Calculated properties

compound  symmetry  system  method  remark  result
orthorhombic PdAu$_{2}$Al$_{6}$  Immm  (001)-oriented surface, 6.3 Å thick layer  r²SCAN  doubtful  average DOS within approximately ±0.2 eV of the Fermi level 0.407 states/eV per atom
YPt5Al2  I4/mmm  (100) surface, 4.1 Å film  r2SCAN+SOC  doubtful: it includes the strain energy of another functional's geometry  surface energy 1.7 J/m^2